Crystal & Symmetry & System & Theory & Theoretical band gap [eV] \\
\hline
Ge2Si & Cmcm & (001) surface, 16.4 Å film, hydrogen-capped & HSE06@PBE & 0.82 \\